Computed values

r2SCAN meta-GGA predicts that a ScCoP(001) slab [Pnma, #62] (Sc termination above P) has a work function Φ of 2.9 eV.
r2SCAN meta-GGA gives a Co3Ga(111) slab [Fm-3m, #225] (a half-occupied layer of Co termination above Ga) a work function Φ of 4.2 eV.
r2SCAN meta-GGA predicts that a La5Si3O(100) slab [I4/mcm, #140] (2 La termination above Si) has a work function Φ of 2.2 eV.
r2SCAN meta-GGA gives a TmNi4Cd(111) slab [F-43m, #216] (a half-occupied layer of Cd termination above Ni) a work function Φ of 4.0 eV.
r2SCAN meta-GGA gives an YSc2AlC(101) slab [P4/mmm, #123] (a half-occupied layer of YSc termination above ScAlC) a work function Φ of 2.2 eV.
r2SCAN meta-GGA predicts that a Mg3Rh4Sb(0001) slab [R-3m, #166] (a half-occupied layer of Rh termination above Mg) has a work function Φ of 4.1 eV.
r2SCAN meta-GGA predicts that the (101) surface of Fe8N [I4/mmm] (ending in half a plane of N over 3 Fe) has a work function Φ of 5.0 eV.
r2SCAN meta-GGA gives a WMo(010) slab [Cmmm, #65] (WMo termination above WMo) a work function Φ of 4.7 eV.